DFT results

compound; symmetry; case; theory; remark; result
OH-terminated wz-CoO(0001), 5.7 bridge-bonded OH per nm², a model for cobalt's native oxide; -; "reaction MoCl5 → MoCl4* + Cl* at a full inhibitor layer of butanethiol (bound by BuSH + OH* → C4H9S* + H2O; 5.7 per nm²), 1.40 nm² cell"; r²SCAN+rVV10; "not checked against measurements; a surface atom is drawn up, over an unknown barrier; other bonds change too"; reaction energy (from the separated reactants to the adsorbed products) -0.53 eV
Cl-terminated Si(100)-(2×1), one Cl per surface dimer atom; -; PCl3 adsorbed, 1.18 nm² cell, gas at 10 Pa; transition-state theory on HSE06-D3(BJ)//r²SCAN+rVV10; not checked against measurements; log10 of the equilibrium fractional coverage by the intact molecule, ignoring reactions (250 °C) -9.1
TiN(001)/m-HfO₂(010)/TiN(001) stack with 7.5 extra O atoms per nm²; -; "O atom (bonded to 1 Ti at 1.96 Å and 2 Hf at 2.14 to 2.17 Å; 2.8 Å from the defect's centre; 1.9 Å into the monoclinic HfO2(010) from the electrode's outer plane) at an N vacancy (in the electrode's outer plane) in a stack"; PBEsol ΔSCF on r²SCAN geometries; "atoms' shifts narrowly missed their lab check; one small model of the interface; includes a wider rearrangement of the stack; atoms move off their sites"; "core-level O 1s binding-energy shift (relative to the same atom without the defect) 0.58 eV; initial-state part of the O 1s shift (relative to the same atom without the defect) 0.61 eV; final-state (screening) part of the O 1s shift (relative to the same atom without the defect) -0.03 eV"
AlH2Cp adsorbed on Al/Co-terminated CoAl(110); -; -; rev-vdW-DF2; -; "shortest bond from adsorbate Al to surface Co 2.41 Å; shortest bond from adsorbate Al to surface Al 2.57 Å; shortest bond from adsorbate C to surface Co 2.06 Å; shortest bond from adsorbate C to surface Al 2.25 Å; shortest bond from adsorbate H to surface Co 1.54 Å; longest C-C bond length within the adsorbate 1.52 Å"
unsupported 5-cation-layer HfO₂ (1̄11) slab cleaved from the monoclinic P21/c phase; -; with 2 × (O replaced by NH) on each face per 44 Å² cell; r²SCAN+rVV10; not checked against measurements; "mean cation Bader charge in cation layer 1 (counted from the surface, mean of both faces) 2.58 e; mean cation Bader charge in cation layer 2 (counted from the surface, mean of both faces) 2.65 e; mean cation Bader charge in cation layer 3 (counted from the surface, mean of both faces) 2.65 e"
periodic stack of TiO₂ and SiO₂ (001) layers sharing one rutile lattice; -; 3 and 3 cation planes in turn, stress-free, space group Amm2, the ideal rutile cell's axes a ≤ b; LDA; the same calculation in PBEsol on the r2SCAN+rVV10 structure missed its lab check; "optical permittivity along a 5.39; optical permittivity along b 5.39; optical permittivity along c 5.87"
the reaction H2O* → OH* + H* on Ir(111) precovered with 5.8 O per nm²; -; 1.03 nm² cell; r²SCAN+rVV10//rev-vdW-DF2; "the same calculation in rev-vdW-DF2 missed its lab check on clean surfaces' barriers; any barrier to entering the layer is left out"; energy of the transition state relative to the gas-phase reactant 0.16 eV
the gas-phase dissociative ionization e⁻ + IrHCl → IrH⁺ + Cl + 2 e⁻; -; -; B2GP-PLYP-D3(BJ)//ωB97X-D3(BJ); not checked against measurements; thermochemical threshold energy at 0 K 12.15 eV
an interstitial O2 molecule in amorphous In-Zn oxide (In:Zn = 2:1); -; at a site beside a void where it rests at charge 0 as a triplet O2 molecule, with O bonded to Zn at 2.20 Å, and O bonded to Zn at 2.22 Å, Fermi level at the conduction band minimum, against O2 gas; HSE06 (relaxed in HSE06); "a learned potential made the glass; not checked against measurements, and a related check on crystals missed; without dispersion; one site in one model"; "formation energy (charge 0) 1.40 eV; formation energy (charge -2) -0.13 eV"
gas-phase dissociation ZnCl(dmp)⁻ → ZnCl⁻ + dmp; -; dmp: 3-dimethylaminopropyl; ωB97M-V//ωB97X-D3(BJ); "not checked against measurements; the ion is at best metastable; a dipole-bound anion wouldn't show in this basis"; dissociation energy at 0 K 1.20 eV
aqueous [Hg(NH2OH)(H2O)5]²⁺; -; "distorted octahedral, singlet, ligand bound by 1 amine N, protonated at O on N; ligand, in any protonation state: hydroxylamine"; B3LYP-D4/C-PCM with no outer waters; -; "bond length from Hg to the ligand's amine N 2.235 Å; shortest bond length from Hg to water 2.299 Å; longest bond length from Hg to water 2.680 Å"
freestanding Hf₀.₅Zr₀.₅O₂ membrane with (110) faces and 8 cation layers, derived from the polar oIII polymorph (Pca2_1); -; polar axis c, Hf and Zr in alternate planes, 1×2 cell, bare; r²SCAN on r²SCAN+rVV10 geometries; not checked against measurements; "surface energy (mean of both faces) 1.72 J/m2; energy relative to the bulk monoclinic (P21/c) phase 549.9 meV per cation; energy of the crystal that it was cut from relative to the bulk monoclinic (P21/c) phase 55.3 meV per cation; magnitude of the difference between its faces' vacuum levels 0.00 eV"
clean TiN(100) surface; -; "reaction [C4H9S]* + MoO2Br2 → Br* + [C4H9S]MoO2Br* at a full inhibitor layer of butanethiol (bound by BuSH → C4H9S* + ½ H2; 5.6 per nm²), less one molecule per cell,, 1.78 nm² cell"; optB88-vdW//r²SCAN+rVV10; "not checked against measurements; in the adsorbed product the ligand only bridges to the surface; other bonds change too; the reference layer relaxed to a lower form"; reaction energy (from the separated reactants to the adsorbed products) -1.73 eV
fluorinated (111) facet of bixbyite In₂O₃ carrying 3.4 F per square nanometre; -; reaction In(C2H5)3* → In vacancy + In(C2H5)3(g) at a top In atom (originally bonded to 3 O and 3 F), 1.78 nm² cell; RPBE//r²SCAN+rVV10; "not checked against measurements; a state may be metastable"; desorption energy of the etch product -0.46 eV
wurtzite GaN; P63mc; O on N's site next to interstitial H, charge 0, Cs symmetry, local vibrational mode: the highest of 4; PBEsol at r²SCAN's lattice; -; harmonic wavenumber 1718 cm-1
L12 ScPt3; Pm-3m; r2SCAN structure; LAK + Boltzmann transport with a constant relaxation time; the same calculation in r2SCAN missed its lab check on Hall coefficients for a constant mean free path; ordinary weak-field Hall coefficient at 295 K (negative if electron-like) 2.15 ×10⁻¹⁰ m³/C